Calculated properties

When gaseous Ti(OMe)3 (name: trimethoxotitanium) is calculated with binary-encounter-Bethe (BEB) theory on Hartree-Fock orbitals with an ωB97M-V threshold (remark: not checked against measurements; Hartree-Fock's electronic state may differ from DFT's), the peak electron-impact TICS is 16.3 Å² and the electron ionization (EI) cross-section peak energy is 86 eV.

When gaseous TeOF2 (name: difluorooxotellurium) is calculated with binary-encounter-Bethe (BEB) theory on Hartree-Fock orbitals with an ωB97M-V threshold (remark: not checked against measurements), the peak electron-impact TICS is 6.69 Å² and the electron ionization (EI) cross-section peak energy is 100 eV.

When gaseous InBr3(thf) (name: tribromo(tetrahydrofuran)indium) is calculated with binary-encounter-Bethe (BEB) theory on Hartree-Fock orbitals with an ωB97M-V threshold (remark: not checked against measurements), the peak electron-impact TICS is 26.0 Å² and the electron ionization (EI) cross-section peak energy is 71 eV.

We ran binary-encounter-Bethe (BEB) theory on Hartree-Fock orbitals with an ωB97M-V threshold on gaseous Ru(CO)4(N2) (name: tetracarbonyl(dinitrogen)ruthenium) (remark: not checked against measurements; Hartree-Fock's electronic state may differ from DFT's) and found that its peak electron-impact TICS is 17.6 Å² and its electron ionization (EI) cross-section peak energy is 94 eV.

We ran binary-encounter-Bethe (BEB) theory on Hartree-Fock orbitals with an ωB97M-V threshold on gaseous Pt(CO)2 (name: dicarbonylplatinum) (remark: not checked against measurements; Hartree-Fock's electronic state may differ from DFT's) and found that its peak electron-impact TICS is 11.3 Å² and its electron ionization (EI) cross-section peak energy is 85 eV.

When gaseous TiH3(SH) (name: trihydrido(sulfanyl)titanium) is calculated with binary-encounter-Bethe (BEB) theory on Hartree-Fock orbitals with an ωB97M-V threshold (remark: not checked against measurements; Hartree-Fock's electronic state may differ from DFT's), the peak electron-impact TICS is 8.64 Å² and the electron ionization (EI) cross-section peak energy is 66 eV.

We ran binary-encounter-Bethe (BEB) theory on Hartree-Fock orbitals with an ωB97M-V threshold on gaseous CoCp (name: (cyclopentadienyl)cobalt) (remark: not checked against measurements; Hartree-Fock's electronic state may differ from DFT's) and found that its peak electron-impact TICS is 14.5 Å² and its electron ionization (EI) cross-section peak energy is 81 eV.

We ran binary-encounter-Bethe (BEB) theory on Hartree-Fock orbitals with an ωB97M-V threshold on gaseous SiH2(NEtMe) (name: (ethylmethylamido)dihydridosilicon) (remark: not checked against measurements) and found that its peak electron-impact TICS is 14.3 Å² and its electron ionization (EI) cross-section peak energy is 71 eV.

We ran binary-encounter-Bethe (BEB) theory on Hartree-Fock orbitals with an ωB97M-V threshold on gaseous TaF5(OMe2) (name: (dimethyl ether)pentafluorotantalum) (remark: not checked against measurements; Hartree-Fock's electronic state may differ from DFT's) and found that its peak electron-impact TICS is 14.0 Å² and its electron ionization (EI) cross-section peak energy is 110 eV.

We ran binary-encounter-Bethe (BEB) theory on Hartree-Fock orbitals with an ωB97M-V threshold on gaseous InH2(OH2) (name: aquadihydridoindium) (remark: not checked against measurements) and found that its peak electron-impact TICS is 7.64 Å² and its electron ionization (EI) cross-section peak energy is 71 eV.

We ran binary-encounter-Bethe (BEB) theory on Hartree-Fock orbitals with an ωB97M-V threshold on gaseous MnCl2 (name: manganese dichloride) (remark: not checked against measurements; its ionization threshold is unsure; Hartree-Fock's electronic state may differ from DFT's) and found that its peak electron-impact TICS is 9.40 Å² and its electron ionization (EI) cross-section peak energy is 72 eV.

We ran binary-encounter-Bethe (BEB) theory on Hartree-Fock orbitals with an ωB97M-V threshold on gaseous WF4(OH) (name: tetrafluoro(hydroxo)tungsten) (remark: not checked against measurements; Hartree-Fock's electronic state may differ from DFT's) and found that its peak electron-impact TICS is 8.76 Å² and its electron ionization (EI) cross-section peak energy is 118 eV.

When gaseous SiHF2I (name: difluoroiodosilane) is calculated with binary-encounter-Bethe (BEB) theory on Hartree-Fock orbitals with an ωB97M-V threshold (remark: not checked against measurements), the peak electron-impact TICS is 9.22 Å² and the electron ionization (EI) cross-section peak energy is 74 eV.

When gaseous VI2 (name: vanadium diiodide) is calculated with binary-encounter-Bethe (BEB) theory on Hartree-Fock orbitals with an ωB97M-V threshold (remark: not checked against measurements; its ionization threshold is unsure; Hartree-Fock's electronic state may differ from DFT's), the peak electron-impact TICS is 15.1 Å² and the electron ionization (EI) cross-section peak energy is 52 eV.

When gaseous Zr(SiH3)4 (name: tetrakis(silyl)zirconium) is calculated with binary-encounter-Bethe (BEB) theory on Hartree-Fock orbitals with an ωB97M-V threshold (remark: not checked against measurements; Hartree-Fock's electronic state may differ from DFT's), the peak electron-impact TICS is 23.6 Å² and the electron ionization (EI) cross-section peak energy is 58 eV.

We ran binary-encounter-Bethe (BEB) theory on Hartree-Fock orbitals with an ωB97M-V threshold on gaseous In(C5Me5)Me (name: methyl(pentamethylcyclopentadienyl)indium) (remark: not checked against measurements) and found that its peak electron-impact TICS is 31.7 Å² and its electron ionization (EI) cross-section peak energy is 72 eV.

We ran binary-encounter-Bethe (BEB) theory on Hartree-Fock orbitals with an ωB97M-V threshold on gaseous MoCl4(OEt) (name: tetrachloro(ethoxo)molybdenum) (remark: not checked against measurements; its ionization threshold is unsure; Hartree-Fock's electronic state may differ from DFT's) and found that its peak electron-impact TICS is 22.0 Å² and its electron ionization (EI) cross-section peak energy is 76 eV.

We ran binary-encounter-Bethe (BEB) theory on Hartree-Fock orbitals with an ωB97M-V threshold on gaseous GeFCl2 (name: dichlorofluorogermyl radical) and found that its peak electron-impact TICS is 9.41 Å².

We ran binary-encounter-Bethe (BEB) theory on Hartree-Fock orbitals with an ωB97M-V threshold on gaseous NbCl (name: niobium monochloride) (remark: not checked against measurements; Hartree-Fock's electronic state may differ from DFT's) and found that its peak electron-impact TICS is 9.17 Å² and its electron ionization (EI) cross-section peak energy is 61 eV.

When gaseous InH2(AsH3) (name: (arsine)dihydridoindium) is calculated with binary-encounter-Bethe (BEB) theory on Hartree-Fock orbitals with an ωB97M-V threshold (remark: not checked against measurements), the peak electron-impact TICS is 10.4 Å² and the electron ionization (EI) cross-section peak energy is 61 eV.

We ran binary-encounter-Bethe (BEB) theory on Hartree-Fock orbitals with an ωB97M-V threshold on gaseous GaMe2 (name: dimethylgallium) (remark: not checked against measurements) and found that its peak electron-impact TICS is 9.51 Å² and its electron ionization (EI) cross-section peak energy is 70 eV.

We ran binary-encounter-Bethe (BEB) theory on Hartree-Fock orbitals with an ωB97M-V threshold on gaseous Ge(OH)4 (name: tetrahydroxygermane) (remark: not checked against measurements) and found that its peak electron-impact TICS is 9.46 Å² and its electron ionization (EI) cross-section peak energy is 94 eV.

We ran binary-encounter-Bethe (BEB) theory on Hartree-Fock orbitals with an ωB97M-V threshold on gaseous BMe(OH2) (name: aqua(methyl)boron) (remark: not checked against measurements) and found that its peak electron-impact TICS is 7.37 Å² and its electron ionization (EI) cross-section peak energy is 76 eV.

When gaseous AsMe (name: methylarsenic) is calculated with binary-encounter-Bethe (BEB) theory on Hartree-Fock orbitals with an ωB97M-V threshold (remark: not checked against measurements), the peak electron-impact TICS is 7.42 Å² and the electron ionization (EI) cross-section peak energy is 59 eV.

We ran binary-encounter-Bethe (BEB) theory on Hartree-Fock orbitals with an ωB97M-V threshold on gaseous Zr(NMe2)(OH) (name: (dimethylamido)(hydroxo)zirconium) (remark: not checked against measurements; Hartree-Fock's electronic state may differ from DFT's; a ground state's spin is unsure; spin-contaminated) and found that its peak electron-impact TICS is 14.8 Å² and its electron ionization (EI) cross-section peak energy is 72 eV.

We ran binary-encounter-Bethe (BEB) theory on Hartree-Fock orbitals with an ωB97M-V threshold on gaseous TaF2(NH2) (name: amidodifluorotantalum) (remark: not checked against measurements; Hartree-Fock's electronic state may differ from DFT's) and found that its peak electron-impact TICS is 8.91 Å² and its electron ionization (EI) cross-section peak energy is 86 eV.

We ran binary-encounter-Bethe (BEB) theory on Hartree-Fock orbitals with an ωB97M-V threshold on gaseous InH(OtBu) (name: (tert-butoxo)hydridoindium) (remark: not checked against measurements) and found that its peak electron-impact TICS is 16.4 Å² and its electron ionization (EI) cross-section peak energy is 78 eV.

We ran binary-encounter-Bethe (BEB) theory on Hartree-Fock orbitals with an ωB97M-V threshold on gaseous SnFI3 (name: fluorotriiodotin) (remark: not checked against measurements) and found that its peak electron-impact TICS is 18.3 Å² and its electron ionization (EI) cross-section peak energy is 60 eV.

When gaseous CHBr (name: bromomethylene) is calculated with binary-encounter-Bethe (BEB) theory on Hartree-Fock orbitals with an ωB97M-V threshold (remark: not checked against measurements; a ground state's spin is unsure), the peak electron-impact TICS is 6.32 Å² and the electron ionization (EI) cross-section peak energy is 66 eV.

When gaseous WF5(NEtMe) (name: (ethylmethylamido)pentafluorotungsten) is calculated with binary-encounter-Bethe (BEB) theory on Hartree-Fock orbitals with an ωB97M-V threshold (remark: not checked against measurements; Hartree-Fock's electronic state may differ from DFT's), the peak electron-impact TICS is 16.6 Å² and the electron ionization (EI) cross-section peak energy is 102 eV.

When gaseous MoOCl (name: chlorooxomolybdenum) is calculated with binary-encounter-Bethe (BEB) theory on Hartree-Fock orbitals with an ωB97M-V threshold (remark: not checked against measurements; Hartree-Fock's electronic state may differ from DFT's), the peak electron-impact TICS is 8.70 Å² and the electron ionization (EI) cross-section peak energy is 78 eV.

We ran binary-encounter-Bethe (BEB) theory on Hartree-Fock orbitals with an ωB97M-V threshold on gaseous Mo(OMe)3 (name: trimethoxomolybdenum) (remark: not checked against measurements; Hartree-Fock's electronic state may differ from DFT's) and found that its peak electron-impact TICS is 17.3 Å² and its electron ionization (EI) cross-section peak energy is 85 eV.